Computed values

orthorhombic Ti₅NbCo₆ (space group Immm, No. 71) / DFT-PBEsol / elastic Debye temperature 395.0 K
Sc2AlSi2 (space group Immm) / DFT (r2SCAN) / elastic Debye temperature 594.0 K
rhombohedral Cs₂LuScS₄ (space group R3̄m, No. 166) / DFT-PBEsol / elastic Debye temperature 277.3 K
ZnAlPSe (space group R3m) / DFT (r2SCAN) / elastic Debye temperature 385.8 K